First-principles data

Formula  Space group  Functional  Bulk modulus [GPa]
Cu4Mg2HfTiO8  C2/c  r2SCAN  137